At the r2SCAN+rVV10 level, CoBaN (P6<sub>3</sub>/mmc) shows a net magnetic moment μ of 0.00 μ_B/atom.

At the r²SCAN level, CuGd<sub>3</sub>SiS<sub>7</sub> (P6<sub>3</sub>) shows a net magnetic moment μ of 0.00 μ_B/atom.

According to r²SCAN, Au<sub>3</sub>Li<sub>2</sub>Na<sub>3</sub>O<sub>4</sub> (P1) has a net magnetic moment μ of 0.00 μ_B/atom.

According to r²SCAN, eta-Fe<sub>3</sub>W<sub>3</sub>C has a net magnetic moment μ of 1.09 μ_B/atom.

According to r²SCAN, NaMoO3 (Pnma) has a net magnetic moment μ of 0.00 μ_B/atom.

At the PBE level, Mg<sub>9</sub>S<sub>8</sub>F<sub>2</sub> (R-3m) shows a net magnetic moment μ of 0.00 μ_B/atom.

According to r²SCAN, LuOCl (P4/nmm) has a net magnetic moment μ of 0.00 μ_B/atom.

According to PBE, Tb2CuGe4O12 (P-1) (remark: 4f moments left out) has a net magnetic moment μ of 0.00 μ_B/atom.

According to PBE, BiScSe3 (Pnma) has a net magnetic moment μ of 0.00 μ_B/atom.

At the PBE level, LiMnF3 (R3c) shows a net magnetic moment μ of 0.00 μ_B/atom.

According to r²SCAN, InTlTe<sub>2</sub> (I-42d) has a net magnetic moment μ of 0.00 μ_B/atom.

At the r2SCAN+rVV10 level, Na2OsTaO6 (P21/c) shows a net magnetic moment μ of 0.00 μ_B/atom.

According to PBE, SnBeV<sub>6</sub> (Pm-3) has a net magnetic moment μ of 0.27 μ_B/atom.

According to r²SCAN, Cs2BaSn6 (P-3m1) has a net magnetic moment μ of 0.00 μ_B/atom.

At the r2SCAN+U level, NiTeO<sub>4</sub> (I4<sub>1</sub>md) shows a net magnetic moment μ of 0.00 μ_B/atom.

According to PBEsol, MnCr<sub>2</sub>B<sub>4</sub> (Immm) has a net magnetic moment μ of 0.18 μ_B/atom.

According to r2SCAN+U, ScNiF<sub>6</sub> (R-3) has a net magnetic moment μ of 0.00 μ_B/atom.

According to HSE06, BeNa<sub>2</sub>P<sub>2</sub>O<sub>7</sub> (C2) has a net magnetic moment μ of 0.00 μ_B/atom.

According to r²SCAN, Bi<sub>2</sub>Pd (Cmce) has a net magnetic moment μ of 0.00 μ_B/atom.

At the r2SCAN+U level, Ba6Cr5SiO16 (R3) (remark: the magnetic order is undecided) shows a net magnetic moment μ of 0.00 μ_B/atom.

At the r²SCAN level, K2PtC2 (P63/mmc) shows a net magnetic moment μ of 0.00 μ_B/atom.

At the r2SCAN+U+rVV10 level, WCl4 (C2) shows a net magnetic moment μ of 0.00 μ_B/atom.

At the r2SCAN+U level, CoFe2F6 (P42/mnm) shows a net magnetic moment μ of 0.00 μ_B/atom.

According to r2SCAN+D4, CuAgCl<sub>4</sub> (P2/c) (remark: the magnetic order is undecided) has a net magnetic moment μ of 0.01 μ_B/atom.